| Formula | Space group | System | Method | Remark | Result | observed |
|---|---|---|---|---|---|---|
| GaSc5N6 | Amm2, no. 38 | - | LAK | - | direction-averaged hole mass m_h (harmonic mean) 0.403 m₀ | - |
| TiSiN2O | Cc, no. 9 | - | r2SCAN | - | mass per unit volume 2.830 g cm⁻³; average nearest-neighbor distance ⟨d_NN⟩ 1.707 Å; a 9.545 Å; b 5.802 Å; unit-cell edge length c 5.085 Å; β angle of the conventional unit cell 90.26 ° | - |
| WTa3STe7 | Pm, no. 6 | - | MACE-MPA-0 (machine-learned potential) | doubtful: it includes the strain energy of another functional's geometry | enthalpy of formation -0.38 eV/atom | - |
| gallium(II) telluride | - | 2D sheet | PW91 | - | lowest zone-centre optic mode frequency (negative when imaginary) 43.57 cm^-1 | - |
| WNb2C3 | P-3m1, no. 164 | biaxial ε_∥ = -2%, (0001) plane | PET-OMAD-S (machine-learned potential) | - | strain-induced change in total energy 10.45 meV per atom; average in-plane normal stress (+ tensile, − compressive) -8.043 GPa | - |
| TeSe | P3221 | +0.8% biaxial strain in the (0001) plane | LDA | - | computed band-gap energy 0.18 eV | unstrained Se0.5Te0.5 (alloy, P3121): optical gap = 0.75 eV (approximate, nominal composition, optical absorption) |
| ordered Si0.5Ge0.5 | P-6m2, no. 187 | - | LDA | - | enthalpy of formation 0.02 eV/atom | - |
| FePTe3 | - | 2D sheet, ε_yy = +4%, other strain components zero, y in-plane and ⊥ shortest lattice vector | LDA | - | ionization potential (IP) 4.97 eV | - |
| alpha-lead difluoride | Pnma, no. 62 | +1% biaxial strain parallel to (010), zero out-of-plane strain | HSE06@PBE | - | computed band-gap energy 5.57 eV | unstrained PbF2 (CaF2 type, Fm-3m): band gap = 5.0 eV (approximate) |
| ordered Hf0.75Zr0.25O2 | Pmm2, no. 25 | biaxial ε_∥ = -1.2%, (100) plane | MACE-MPA-0 (machine-learned potential) | - | volume per atom 11.2 A^3/atom | - |
| ScGa3B3 | R3m | - | r2SCAN | - | electronic density of states near the Fermi level (within about 0.2 eV) 0.309 states/eV per atom | - |
| Li2AuSn | F-43m, no. 216 | +2.4% biaxial strain parallel to (111), zero out-of-plane strain | r2SCAN | - | average nearest-neighbor distance ⟨d_NN⟩ 2.791 Å; shortest bond length from Au to its first coordination sphere 2.778 Å; longest Au–X distance (X = first-shell neighbor) 2.872 Å | - |
| WMoO6 | - | sheet, +1.5% biaxial strain in its plane | HSE03 | - | computed band-gap energy 2.37 eV | - |
| La2Y2N3F3 | Pm, no. 6 | -0.8% [001] uniaxial strain | PBE | - | longest F–X distance (X = first-shell neighbor) 3.157 Å; mean transverse strain ε_trans 0.330 % | - |
| zinc-blende gallium(III) arsenide | - | - | RPBE+D3 | - | bulk modulus K 66 GPa | bulk modulus = 76 GPa (polycrystal, 298 K) |
| Ti2SiGe | Pmmm | - | SCAN | doubtful: it includes the strain energy of another functional's geometry | enthalpy of formation -0.53 eV/atom | - |